DFT results

Formula	Space group	Theory	Result	measured
Li<sub>2</sub>MgSiSe<sub>4</sub>	Pmn2<sub>1</sub>, No. 31	r2SCAN	density ρ 3.36 g cm⁻³; energy relative to the most stable decomposition products -1 meV atom⁻¹; cohesive energy 3.60 eV atom⁻¹	-
C49 titanium disilicide	-	r2SCAN+rVV10	density ρ 4.09 g cm⁻³; energy relative to the most stable decomposition products -31 meV atom⁻¹; cohesive energy 5.43 eV atom⁻¹; total density of states (TDOS) at E<sub>F</sub> 0.24 per eV per atom	density 3.9 g/cm³ (C49)
CdClF	R-3m, No. 166	r2SCAN+rVV10	density ρ 4.93 g cm⁻³; energy relative to the most stable decomposition products 4 meV atom⁻¹; cohesive energy 3.15 eV atom⁻¹	-
cerium silver zinc arsenide CeAgZnAs<sub>2</sub>	P3m1, No. 156	r2SCAN+rVV10	density ρ 6.97 g cm⁻³; energy relative to the most stable decomposition products 28 meV atom⁻¹; cohesive energy 3.82 eV atom⁻¹	-
intermetallic LaY<sub>5</sub>Ag<sub>4</sub>	P4/mmm, No. 123	r2SCAN	density ρ 6.43 g cm⁻³; energy relative to the most stable decomposition products 19 meV atom⁻¹; cohesive energy 3.84 eV atom⁻¹; total density of states (TDOS) at E<sub>F</sub> 0.80 per eV per atom	-
Ba<sub>2</sub>TbSbO<sub>6</sub>	Fm-3m, No. 225	r2SCAN	density ρ 7.15 g cm⁻³; energy relative to the most stable decomposition products -106 meV atom⁻¹	-
indium gallium telluride InGaTe	P2<sub>1</sub>/m, No. 11	rev-vdW-DF2	density ρ 6.03 g cm⁻³; energy relative to the most stable decomposition products 41 meV atom⁻¹; total density of states (TDOS) at E<sub>F</sub> 0.21 per eV per atom	-
gadolinium molybdenum oxide Gd<sub>4</sub>Mo<sub>4</sub>O<sub>11</sub>	Pbam, No. 55	r2SCAN	density ρ 8.02 g cm⁻³; energy relative to the most stable decomposition products -43 meV atom⁻¹; cohesive energy 6.57 eV atom⁻¹	-